Crystal	System	Theory	Remark	HOMO level, with the atom-side vacuum level as zero [eV]	Lowest unoccupied molecular orbital (LUMO) energy with respect to the vacuum on the atom's side of the sheet [eV]
one In atom on free-standing monolayer h-BN with a four-atom hole (one B and its three neighbours)	where it lands, in a periodic sheet of 68 atoms	r2SCAN+rVV10	-	-3.42	-2.59
single Zr atom on free-standing monolayer 1H-MoS2 with a V_MoS6 vacancy complex (one Mo and its six S neighbours missing)	adatom at its adsorption site, supercell with 74 sheet atoms	HSE06+rVV10 on r2SCAN+rVV10 geometries	-	-6.01	-5.43
one Re atom on free-standing monolayer 1H-MoS2 with one S vacancy in the upper face	where it lands from above, in a periodic sheet of 80 atoms	HSE06+rVV10 on r2SCAN+rVV10 geometries	-	-6.12	-4.10
one Sb adatom on free-standing monolayer 1H-MoS2 with a 21.8° pentagon-heptagon tilt boundary containing S-S bonds	adatom at its adsorption site, supercell with 120 sheet atoms	r2SCAN+rVV10	the cell has a second, opposite boundary	-5.27	-5.20
one Cr atom on free-standing monolayer 1H-MoS2 with one S vacancy in the upper face	where it lands from above, in a periodic sheet of 80 atoms	r2SCAN+rVV10	-	-5.37	-4.79
Cu single atom + V_S(top) in free-standing 1T-ZrS2 monolayer	adsorbed from above, 47-atom sheet supercell	HSE06+rVV10 on r2SCAN+rVV10 geometries	the spin state depends on the k-mesh	-5.23	-4.94
one yttrium atom on a suspended hexagonal BN single layer with a four-atom nanopore centred on a missing B site, its three neighbours also missing	adatom at its adsorption site, supercell with 68 sheet atoms	r2SCAN+rVV10	-	-3.23	-2.42
isolated Cu atom on substrate-free 1H-WS2 single layer with two side-by-side through-thickness S divacancies	adatom at its adsorption site, supercell with 77 sheet atoms	HSE06+rVV10 on r2SCAN+rVV10 geometries	-	-5.57	-4.71